First-principles data

DFT-r2SCAN gives CSeTa2 (space group Imm2) (remark: doubtful: it includes the strain energy of another functional's geometry) a formation energy of -0.43 eV/atom.
PET-OMat-S (machine-learned potential) predicts that a 2D sheet of ordered WTe0.75S1.25 has an energy of mixing from WTe2 and WS2 as such sheets of -23.98 meV/atom.
DFT-PBE gives a 2D sheet of ordered Bi2Te1.5Se1.5 an ionization potential of 5.63 eV.
DFT-PBEsol gives marcasite-type CrSb2(001) surface (7.9 Å thick layer) a work function of 4.33 eV.
PBE+D3(BJ) gives a 2D sheet of MoSSe (space group P-3m1) (4 monolayers) a mean distance to the nearest neighbour of 2.446 Å, a height between the outermost atoms of 22.02 Å and a mean spacing of the layers of 6.277 Å.
DFT-PBEsol gives HgSnTi2(110) surface (space group Pmmm) (7.3 Å thick layer) a work function of 4.28 eV.
PBEsol+D3(BJ) gives 2H-AlP(11-20) surface (7.8 Å thick layer) a calculated smallest direct gap of 1.856 eV. In experiments on bulk AlP (zincblende, F-43m), the smallest direct gap is 3.63 eV (4 K, optical).
DFT-PBEsol gives Sn substituting for As (next to 4 Ga) in Ga2AlPAs2 (space group P3m1) (1 in 8) (remark: doubtful: the moment doesn't fit the electron count, so bands are partly filled on this k-mesh) a calculated gap between filled and empty levels of 0.000 eV.
DFT-PBEsol predicts that Hf5Zr(11-20) surface (space group P-6m2) (7.9 Å thick layer) has a surface energy of 2.00 J/m2.
DFT-r2SCAN predicts that ordered SnS0.5Se0.5(100) surface (space group Pmn2_1) (6.2 Å thick layer) has a calculated band gap of 0.75 eV.
DFT-r2SCAN predicts that a neutral Ni vacancy in C16 Zr2Ni (space group I4/mcm) (24-atom cell) has a density of states within about 0.4 eV of the Fermi level of 1.095 states/eV per atom.
DFT-PBE predicts that YScIn4Al2N8 (space group Fmm2) (remark: doubtful) has a mean electronic relative permittivity of 9.370 and a long-wavelength refractive index (mean over directions) of 3.061.
DFT-PBEsol predicts that a neutral N vacancy (site 7 of 8) in GeSi5N8 (space group Pm) (28-atom cell, from the pure elements) (remark: doubtful) has a formation energy of 3.49 eV.
PBE0@PBE gives BiS2(001) surface (space group C2/m) (4.4 Å thick layer) a calculated smallest direct gap of 3.061 eV.
DFT-PBEsol predicts that a neutral Cr vacancy in MoCr2Si6 (space group C222) (36-atom cell) has a mean outward shift of the defect site's first shell of neighbours of -0.036 Å and a largest shift of a host atom of 0.079 Å.
rSCAN predicts that Si(111) surface (9.4 Å film with H-terminated surfaces) (remark: doubtful: it includes the strain energy of another functional's geometry) has a surface energy relative to the bulk and H2 molecules of 0.098 J/m².